DFT results

Crystal	Symmetry	Theory	Result
NpIn2ScO8	Cmmm	r²SCAN	avg. Bader charge (Sc) 2.13 e; avg. Bader charge (In) 2.01 e; avg. Bader charge (Np) 2.95 e; avg. Bader charge (O) -1.14 e
Cu6Pt5Pd	P2/m	r²SCAN	heat of formation -0.15 eV per atom
PuHgRbS3	Cmcm	r2SCAN+rVV10	spin splitting between the valence band edges 1.59 eV; E_CBM(opposite spin) − E_CBM 0.19 eV
TcHg2Br8	C2/m	r2SCAN+rVV10 shifted to the HSE06 gap	long-wavelength refractive index 2.31; high-frequency relative permittivity 5.34; refractive index at 589 nm 2.65; optical anisotropy Δn in the long-wavelength limit 0.099; 589 nm birefringence 0.142; direct optical absorption onset E_onset at 1 μm⁻¹ 2.22 eV